With HSE06 + Boltzmann transport with a constant relaxation time, we obtain for Au1 In1 Sr1 [Pnma] (r2SCAN structure, axes b < a < c) (remark: the same calculation in r2SCAN missed its lab check on Hall coefficients for a constant mean free path; the mean Hall coefficient's sign depends on the scattering that is assumed) an ordinary R_H at 295 K (H ∥ a, low-field limit, negative if electron-like) of 6.92 ×10⁻¹⁰ m³/C, a low-field Hall coefficient R_0 for H ∥ b at T = 295 K of -3.55 ×10⁻¹⁰ m³/C, a low-field ordinary R_H (295 K, H ∥ c) of 3.25 ×10⁻¹⁰ m³/C and an ordinary R_H at 295 K (low-field limit, directional average, negative if electron-like) of 2.21 ×10⁻¹⁰ m³/C.
With r²SCAN + spin-orbit coupling + Boltzmann transport with a constant mean free path, we obtain for IrBi2 [P21/c] (r2SCAN structure, axes b < a < c) (remark: the same calculation in r2SCAN missed its lab check; without dispersion, so weakly bound layers or chains may lie too far apart; its Fermi surface is small, so slight doping could change this greatly; so anisotropic that a polycrystal's value can lie far from the mean) an ordinary R_H at 295 K (low-field limit, directional average, negative if electron-like) of 86.6 ×10⁻¹⁰ m³/C.
With HSE06 + Boltzmann transport with a constant mean free path, we obtain for Ga9 Rh2 [Pc] (r2SCAN structure, axes b < a < c) (remark: the same calculation in r2SCAN missed its lab check) an ordinary R_H at 295 K (low-field limit, directional average, negative if electron-like) of -0.286 ×10⁻¹⁰ m³/C.
With HSE06 + Boltzmann transport with a constant mean free path, we obtain for Ca1 Mg2 [P63/mmc] (r2SCAN structure) (remark: the same calculation in r2SCAN missed its lab check) an ordinary R_H at 295 K (H ∥ a, low-field limit, negative if electron-like) of 3.33 ×10⁻¹⁰ m³/C, a low-field ordinary R_H (295 K, H ∥ c) of 2.50 ×10⁻¹⁰ m³/C and an ordinary R_H at 295 K (low-field limit, directional average, negative if electron-like) of 3.06 ×10⁻¹⁰ m³/C.
With r²SCAN + Boltzmann transport with a constant relaxation time, we obtain for Hf9Ni11 [I4/m] (r2SCAN structure) (remark: this method missed its lab check on Hall coefficients for a constant mean free path) an ordinary R_H at 295 K (H ∥ a, low-field limit, negative if electron-like) of 1.69 ×10⁻¹⁰ m³/C, a low-field ordinary R_H (295 K, H ∥ c) of 9.39 ×10⁻¹⁰ m³/C and an ordinary R_H at 295 K (low-field limit, directional average, negative if electron-like) of 4.25 ×10⁻¹⁰ m³/C.
Calculations on Na5 Sn2 [R-3m] (r2SCAN structure) with r²SCAN + spin-orbit coupling + Boltzmann transport with a constant relaxation time (remark: the same calculation in r2SCAN missed its lab check on Hall coefficients for a constant mean free path; a component's sign depends on the scattering that is assumed) yield an ordinary R_H at 295 K (H ∥ a, low-field limit, negative if electron-like) of 14.6 ×10⁻¹⁰ m³/C, a low-field ordinary R_H (295 K, H ∥ c) of 2.08 ×10⁻¹⁰ m³/C and an ordinary R_H at 295 K (low-field limit, directional average, negative if electron-like) of 10.4 ×10⁻¹⁰ m³/C.
Calculations on Ge4 La3 Pd4 [Immm] (r2SCAN structure, axes a < b < c) with r²SCAN + spin-orbit coupling + Boltzmann transport with a constant relaxation time (remark: the same calculation in r2SCAN missed its lab check on Hall coefficients for a constant mean free path; so anisotropic that a polycrystal's value can lie far from the mean) yield an ordinary R_H at 295 K (H ∥ a, low-field limit, negative if electron-like) of 4.64 ×10⁻¹⁰ m³/C, a low-field Hall coefficient R_0 for H ∥ b at T = 295 K of 3.39 ×10⁻¹⁰ m³/C, a low-field ordinary R_H (295 K, H ∥ c) of -1.47 ×10⁻¹⁰ m³/C and an ordinary R_H at 295 K (low-field limit, directional average, negative if electron-like) of 2.19 ×10⁻¹⁰ m³/C.
Calculations on Ni3 Te2 [P21/m] (r2SCAN structure, axes b < a < c) with PBEsol + Boltzmann transport with a constant mean free path (remark: the same calculation in r2SCAN missed its lab check; a component's sign depends on the scattering that is assumed) yield an ordinary R_H at 295 K (low-field limit, directional average, negative if electron-like) of 0.719 ×10⁻¹⁰ m³/C.
With LAK + Boltzmann transport with a constant relaxation time, we obtain for Ge1 La1 Ru1 [P4/nmm] (r2SCAN structure) (remark: the same calculation in r2SCAN missed its lab check on Hall coefficients for a constant mean free path; a component's sign depends on the scattering that is assumed) an ordinary R_H at 295 K (H ∥ a, low-field limit, negative if electron-like) of -0.608 ×10⁻¹⁰ m³/C, a low-field ordinary R_H (295 K, H ∥ c) of 3.62 ×10⁻¹⁰ m³/C and an ordinary R_H at 295 K (low-field limit, directional average, negative if electron-like) of 0.801 ×10⁻¹⁰ m³/C.
Calculations on NiAs-type PtSb [P63/mmc] (r2SCAN structure) with LAK + Boltzmann transport with a constant relaxation time (remark: the same calculation in r2SCAN missed its lab check on Hall coefficients for a constant mean free path) yield an ordinary R_H at 295 K (H ∥ a, low-field limit, negative if electron-like) of 0.163 ×10⁻¹⁰ m³/C, a low-field ordinary R_H (295 K, H ∥ c) of -1.88 ×10⁻¹⁰ m³/C and an ordinary R_H at 295 K (low-field limit, directional average, negative if electron-like) of -0.517 ×10⁻¹⁰ m³/C.
Calculations on Al2 Si2 Sr3 [Immm] (r2SCAN structure, axes a < b < c) with HSE06 + Boltzmann transport with a constant mean free path (remark: the same calculation in r2SCAN missed its lab check; a component's sign depends on the scattering that is assumed; so anisotropic that a polycrystal's value can lie far from the mean) yield an ordinary R_H at 295 K (H ∥ a, low-field limit, negative if electron-like) of -2.20 ×10⁻¹⁰ m³/C, a low-field Hall coefficient R_0 for H ∥ b at T = 295 K of 0.676 ×10⁻¹⁰ m³/C, a low-field ordinary R_H (295 K, H ∥ c) of 3.76 ×10⁻¹⁰ m³/C and an ordinary R_H at 295 K (low-field limit, directional average, negative if electron-like) of 0.743 ×10⁻¹⁰ m³/C.
With r²SCAN + spin-orbit coupling + Boltzmann transport with a constant mean free path, we obtain for Nb1 Rh3 [P63/mmc] (r2SCAN structure) (remark: the same calculation in r2SCAN missed its lab check; may not be converged) an ordinary R_H at 295 K (H ∥ a, low-field limit, negative if electron-like) of 0.441 ×10⁻¹⁰ m³/C, a low-field ordinary R_H (295 K, H ∥ c) of 2.90 ×10⁻¹⁰ m³/C and an ordinary R_H at 295 K (low-field limit, directional average, negative if electron-like) of 1.26 ×10⁻¹⁰ m³/C.
With r²SCAN + spin-orbit coupling + Boltzmann transport with a constant mean free path, we obtain for anti-NiAs-type niobium(III) nitride (r2SCAN structure) (remark: the same calculation in r2SCAN missed its lab check; a component's sign depends on the scattering that is assumed) an ordinary R_H at 295 K (H ∥ a, low-field limit, negative if electron-like) of 5.54 ×10⁻¹⁰ m³/C, a low-field ordinary R_H (295 K, H ∥ c) of 3.39 ×10⁻¹⁰ m³/C and an ordinary R_H at 295 K (low-field limit, directional average, negative if electron-like) of 4.82 ×10⁻¹⁰ m³/C.
With LAK + Boltzmann transport with a constant mean free path, we obtain for Ca3Tl5 [Cmcm] (r2SCAN structure, axes b < a < c) (remark: the same calculation in r2SCAN missed its lab check; a component's sign depends on the scattering that is assumed) an ordinary R_H at 295 K (H ∥ a, low-field limit, negative if electron-like) of -6.54 ×10⁻¹⁰ m³/C, a low-field Hall coefficient R_0 for H ∥ b at T = 295 K of 2.64 ×10⁻¹⁰ m³/C, a low-field ordinary R_H (295 K, H ∥ c) of 0.708 ×10⁻¹⁰ m³/C and an ordinary R_H at 295 K (low-field limit, directional average, negative if electron-like) of -1.06 ×10⁻¹⁰ m³/C.
With r²SCAN + Boltzmann transport with a constant mean free path, we obtain for ZrRhGa [P-62m] (r2SCAN structure) (remark: this method missed its lab check; the bands' parts of the mean Hall coefficient nearly cancel, so unequal scattering could change even its sign; so anisotropic that a polycrystal's value can lie far from the mean) an ordinary R_H at 295 K (H ∥ a, low-field limit, negative if electron-like) of -1.85 ×10⁻¹⁰ m³/C, a low-field ordinary R_H (295 K, H ∥ c) of 6.36 ×10⁻¹⁰ m³/C and an ordinary R_H at 295 K (low-field limit, directional average, negative if electron-like) of 0.883 ×10⁻¹⁰ m³/C.
With r²SCAN + spin-orbit coupling + Boltzmann transport with a constant mean free path, we obtain for Cr3Si-type trimolybdenum silicide (r2SCAN structure) (remark: the same calculation in r2SCAN missed its lab check; the mean Hall coefficient's sign depends on the scattering that is assumed) an ordinary Hall coefficient for ω_cτ ≪ 1 at 295 K (R_H < 0 for electrons) of -0.504 ×10⁻¹⁰ m³/C.
With PBEsol + Boltzmann transport with a constant relaxation time, we obtain for Y4Rh9Si5 [R-3m] (r2SCAN structure) (remark: the same calculation in r2SCAN missed its lab check on Hall coefficients for a constant mean free path; so anisotropic that a polycrystal's value can lie far from the mean) an ordinary R_H at 295 K (H ∥ a, low-field limit, negative if electron-like) of 4.35 ×10⁻¹⁰ m³/C, a low-field ordinary R_H (295 K, H ∥ c) of 8.33 ×10⁻¹⁰ m³/C and an ordinary R_H at 295 K (low-field limit, directional average, negative if electron-like) of 5.68 ×10⁻¹⁰ m³/C.
With PBEsol + Boltzmann transport with a constant mean free path, we obtain for stannite Cu2ZnGeTe4 (r2SCAN structure) (remark: the same calculation in r2SCAN missed its lab check; without dispersion, so weakly bound layers or chains may lie too far apart; its Fermi surface is small, so slight doping could change this greatly; it has a gap, or nearly one, in some functional, so may be no metal; a component's sign depends on the scattering that is assumed) an ordinary R_H at 295 K (H ∥ a, low-field limit, negative if electron-like) of 51.3 ×10⁻¹⁰ m³/C, a low-field ordinary R_H (295 K, H ∥ c) of -12.2 ×10⁻¹⁰ m³/C and an ordinary R_H at 295 K (low-field limit, directional average, negative if electron-like) of 30.1 ×10⁻¹⁰ m³/C.
With r²SCAN + spin-orbit coupling + Boltzmann transport with a constant relaxation time, we obtain for lutetium tritelluride (LuTe3) [Cmcm] (r2SCAN structure, axes a < c < b) (remark: the same calculation in r2SCAN missed its lab check on Hall coefficients for a constant mean free path; without dispersion, so weakly bound layers or chains may lie too far apart; so anisotropic that a polycrystal's value can lie far from the mean; numerically unsure, as it hardly conducts in one direction) an ordinary R_H at 295 K (H ∥ a, low-field limit, negative if electron-like) of -7.54 ×10⁻¹⁰ m³/C, a low-field Hall coefficient R_0 for H ∥ b at T = 295 K of 0.574 ×10⁻¹⁰ m³/C, a low-field ordinary R_H (295 K, H ∥ c) of -14.6 ×10⁻¹⁰ m³/C and an ordinary R_H at 295 K (low-field limit, directional average, negative if electron-like) of -7.18 ×10⁻¹⁰ m³/C.
With r²SCAN + spin-orbit coupling + Boltzmann transport with a constant relaxation time, we obtain for D022 tantalum trialuminide [I4/mmm] (r2SCAN structure) (remark: the same calculation in r2SCAN missed its lab check on Hall coefficients for a constant mean free path; the mean Hall coefficient's sign depends on the scattering that is assumed) an ordinary R_H at 295 K (H ∥ a, low-field limit, negative if electron-like) of -71.1 ×10⁻¹⁰ m³/C, a low-field ordinary R_H (295 K, H ∥ c) of 75.3 ×10⁻¹⁰ m³/C and an ordinary R_H at 295 K (low-field limit, directional average, negative if electron-like) of -22.3 ×10⁻¹⁰ m³/C.
With LAK + Boltzmann transport with a constant relaxation time, we obtain for C1 Pb1 Y3 [Pm-3m] (r2SCAN structure) (remark: the same calculation in r2SCAN missed its lab check on Hall coefficients for a constant mean free path) an ordinary Hall coefficient for ω_cτ ≪ 1 at 295 K (R_H < 0 for electrons) of -8.95 ×10⁻¹⁰ m³/C.
Calculations on Ni2GeP [Pbcm] (r2SCAN structure, axes c < b < a) with PBEsol + Boltzmann transport with a constant mean free path (remark: the same calculation in r2SCAN missed its lab check) yield an ordinary R_H at 295 K (H ∥ a, low-field limit, negative if electron-like) of 1.46 ×10⁻¹⁰ m³/C, a low-field Hall coefficient R_0 for H ∥ b at T = 295 K of 0.275 ×10⁻¹⁰ m³/C, a low-field ordinary R_H (295 K, H ∥ c) of -1.24 ×10⁻¹⁰ m³/C and an ordinary R_H at 295 K (low-field limit, directional average, negative if electron-like) of 0.164 ×10⁻¹⁰ m³/C.
With r²SCAN + spin-orbit coupling + Boltzmann transport with a constant mean free path, we obtain for B1 Pd2 [Pnnm] (r2SCAN structure, axes c < a < b) (remark: the same calculation in r2SCAN missed its lab check; so anisotropic that a polycrystal's value can lie far from the mean) an ordinary R_H at 295 K (H ∥ a, low-field limit, negative if electron-like) of 2.25 ×10⁻¹⁰ m³/C, a low-field Hall coefficient R_0 for H ∥ b at T = 295 K of -0.489 ×10⁻¹⁰ m³/C, a low-field ordinary R_H (295 K, H ∥ c) of 0.966 ×10⁻¹⁰ m³/C and an ordinary R_H at 295 K (low-field limit, directional average, negative if electron-like) of 0.908 ×10⁻¹⁰ m³/C.
Calculations on alpha-titanium [P63/mmc] (r2SCAN structure) with HSE06 + Boltzmann transport with a constant relaxation time (remark: the same calculation in r2SCAN missed its lab check on Hall coefficients for a constant mean free path; the lattice has imaginary phonons at 295 K in one or more functionals) yield an ordinary R_H at 295 K (H ∥ a, low-field limit, negative if electron-like) of -2.12 ×10⁻¹⁰ m³/C, a low-field ordinary R_H (295 K, H ∥ c) of 0.038 ×10⁻¹⁰ m³/C and an ordinary R_H at 295 K (low-field limit, directional average, negative if electron-like) of -1.40 ×10⁻¹⁰ m³/C.
With PBEsol + Boltzmann transport with electron-phonon scattering, we obtain for ZrCd [P4/nmm] (remark: the same calculation in r2SCAN missed its lab check on Hall coefficients for a constant mean free path) an ordinary R_H at 295 K (H ∥ a, low-field limit, negative if electron-like) of 5.63 ×10⁻¹⁰ m³/C, a low-field ordinary R_H (295 K, H ∥ c) of 0.985 ×10⁻¹⁰ m³/C, an ordinary R_H at 295 K (low-field limit, directional average, negative if electron-like) of 4.08 ×10⁻¹⁰ m³/C and a μ_Hall (295 K, e-ph scattering only, from direction-averaged quantities) of 16 cm2/V·s.
With HSE06 + Boltzmann transport with a constant relaxation time, we obtain for ordered Na0.5Li2.5Sn2 [R3m] (r2SCAN structure) (remark: the same calculation in r2SCAN missed its lab check on Hall coefficients for a constant mean free path) an ordinary R_H at 295 K (H ∥ a, low-field limit, negative if electron-like) of -13.0 ×10⁻¹⁰ m³/C, a low-field ordinary R_H (295 K, H ∥ c) of -8.34 ×10⁻¹⁰ m³/C and an ordinary R_H at 295 K (low-field limit, directional average, negative if electron-like) of -11.5 ×10⁻¹⁰ m³/C.
With HSE06 + Boltzmann transport with a constant mean free path, we obtain for Lu4PdGa12 [Im-3m] (r2SCAN structure) (remark: the same calculation in r2SCAN missed its lab check) an ordinary Hall coefficient for ω_cτ ≪ 1 at 295 K (R_H < 0 for electrons) of 1.26 ×10⁻¹⁰ m³/C.
With LAK + Boltzmann transport with a constant relaxation time, we obtain for Ge1 Ni1 Y1 [Pnma] (r2SCAN structure, axes b < a < c) (remark: the same calculation in r2SCAN missed its lab check on Hall coefficients for a constant mean free path) an ordinary R_H at 295 K (H ∥ a, low-field limit, negative if electron-like) of 6.15 ×10⁻¹⁰ m³/C, a low-field Hall coefficient R_0 for H ∥ b at T = 295 K of 0.163 ×10⁻¹⁰ m³/C, a low-field ordinary R_H (295 K, H ∥ c) of 3.21 ×10⁻¹⁰ m³/C and an ordinary R_H at 295 K (low-field limit, directional average, negative if electron-like) of 3.17 ×10⁻¹⁰ m³/C.
Calculations on Pt3 Sc2 Si2 [Pbam] (r2SCAN structure, axes c < a < b) with LAK + Boltzmann transport with a constant relaxation time (remark: the same calculation in r2SCAN missed its lab check on Hall coefficients for a constant mean free path; the mean Hall coefficient's sign depends on the scattering that is assumed; so anisotropic that a polycrystal's value can lie far from the mean) yield an ordinary R_H at 295 K (H ∥ a, low-field limit, negative if electron-like) of 22.2 ×10⁻¹⁰ m³/C, a low-field Hall coefficient R_0 for H ∥ b at T = 295 K of -10.4 ×10⁻¹⁰ m³/C, a low-field ordinary R_H (295 K, H ∥ c) of -4.16 ×10⁻¹⁰ m³/C and an ordinary R_H at 295 K (low-field limit, directional average, negative if electron-like) of 2.53 ×10⁻¹⁰ m³/C.
Calculations on Pd3TlH [Pm-3m] (r2SCAN structure) with LAK + Boltzmann transport with a constant relaxation time (remark: the same calculation in r2SCAN missed its lab check on Hall coefficients for a constant mean free path; the mean Hall coefficient's sign depends on the scattering that is assumed) yield an ordinary Hall coefficient for ω_cτ ≪ 1 at 295 K (R_H < 0 for electrons) of -7.57 ×10⁻¹⁰ m³/C.
With LAK + Boltzmann transport with a constant relaxation time, we obtain for Al2 Li1 Rh1 [Fm-3m] (r2SCAN structure) (remark: the same calculation in r2SCAN missed its lab check on Hall coefficients for a constant mean free path) an ordinary Hall coefficient for ω_cτ ≪ 1 at 295 K (R_H < 0 for electrons) of 0.714 ×10⁻¹⁰ m³/C.
With r²SCAN + Boltzmann transport with a constant mean free path, we obtain for Nb3Sb [Pm-3n] (r2SCAN structure) (remark: this method missed its lab check; the mean Hall coefficient's sign depends on the scattering that is assumed; the bands' parts of the mean Hall coefficient nearly cancel, so unequal scattering could change even its sign) an ordinary Hall coefficient for ω_cτ ≪ 1 at 295 K (R_H < 0 for electrons) of 5.01 ×10⁻¹⁰ m³/C.